| Formula | Case | Functional | Remark | Electric quadrupole coupling constant C_Q of the O-17 nucleus [MHz] |
|---|---|---|---|---|
| amorphous form of InGaZnO4 | O atom (bonded to 1 In and 2 Ga; 3.30 Å from the defect) at an O vacancy holding one H (charge +1; as H on metal; the missing O was bonded to 3 In and 1 Ga; nearest metals In at 2.2 Å, Ga at 2.3 Å, In at 2.3 Å, In at 2.7 Å and Ga at 3.6 Å) | LAK on r2SCAN geometries | such values missed their lab check; a learned potential made the glass | 4.53 |